Computed values

| Crystal | Space group | Theory | Result |
|---|---|---|---|
| B2Lu2Mn3P4 | Cmmm | GGA-PBE | calculated E_g sampled on the k-grid (possibly larger than the full-zone gap, set to 0 when less than 0.1 eV) 0.00 eV |
| PdSeO4 (palladium selenate) | C2/c | GGA-PBEsol | hole effective mass (harmonic mean over directions) 2.408 m₀ |